| formula | theory | remark | log10 of the forward rate coefficient in s⁻¹ per surface site at 200 °C, for unit coverages of the reactants | log10 of the forward rate coefficient in s⁻¹ per surface site at 300 °C, for unit coverages of the reactants | log10 of the forward rate coefficient in s⁻¹ per surface site at 400 °C, for unit coverages of the reactants | base-10 logarithm of the per-site reverse rate constant in s⁻¹ at 300 °C and unit coverages |
|---|---|---|---|---|---|---|
| the reaction CHCHCC(O)CH2CH2CC* + O* → CCHCC(O)CH2CH2CC* + OH* on Ir(100) | harmonic transition-state theory on r²SCAN+rVV10//rev-vdW-DF2 | the same calculation in rev-vdW-DF2 missed its lab check on barriers | 3.3 | 5.0 | 6.2 | 8.4 |
| *CHCHCCH(O)CH2CH2CCH + *O → *CHCHCCH(O)CH2CH2CC + *OH on Rh(100) | harmonic transition-state theory on rev-vdW-DF2 | this method missed its lab check on barriers | 0.7 | 2.8 | 4.3 | 2.2 |